First-principles data

We ran HSE on O vacancy with added H near the amorphous HfO$_2$/amorphous SiO$_2$ interface (5.5 Å deep in a-HfO$_2$, measured from interface 1) (remark: one site in one model; not checked against measurements) and found that its binding energy relative to interstitial H 3.8 Å into amorphous HfO$_2$, bound positive, Fermi level at the amorphous HfO$_2$ conduction band edge is -1.02 eV.